With HISS+SOC, we obtain for the (11-20) face of HfMgAs2 (space group R-3m) (11.4 Å thick) (remark: doubtful: this k-mesh is coarse for a metal) a CBM depth below vacuum of 4.2 eV.
Calculations on the neutral mercury vacancy (VHg) in a sheet of HgSe (calculated in a cell of 32 atoms) with r2SCAN+rVV10 yield a CBM depth below vacuum of 4.0 eV.
With PBEsol, we obtain for the (100) face of Al2InNP2 (space group I-4m2) (9.4 Å thick) a CBM depth below vacuum of 4.3 eV.
With r2SCAN+D4, we obtain for the (100) face of BiLaO2Te (space group I4mm) (6.1 Å thick) a CBM depth below vacuum of 4.2 eV.